Simulation summary

- hexagonal SiC [P6_3mc], substitutional S on the Si site at the (4,1) stacking fault on the (0001) plane, 4H phase, Zhdanov symbol read toward the Si-terminated face, defect charge 0, with respect to its quasi-cubic bulk site: HSE06 on r2SCAN geometries (VASP) (remark: not checked against measurements; a lower structure may be missing) segregation energy in a cubic-stacked layer 0.3 Å from the fault centre towards the cation face -0.094 eV, relative energy of the site in a cubic-stacked layer 2.2 Å from the fault centre towards the anion-terminated face -0.049 eV
- cubic Ge [Fd-3m], K interstitial at the (111) ISF, charge q = +1, vs. its ground-state bulk site: r2SCAN (VASP) (remark: not checked against measurements) relative energy of the site adjacent to 6 germanium atoms at a distance of 1.6 Å from the middle of the fault -1.280 eV, relative energy of the site adjacent to 10 germanium atoms at a distance of 4.5 Å from the middle of the fault -0.015 eV, relative energy of the site adjacent to 10 germanium atoms at a distance of 5.3 Å from the middle of the fault -0.011 eV, relative energy of the site adjacent to 10 germanium atoms at a distance of 11.1 Å from the middle of the fault 0.001 eV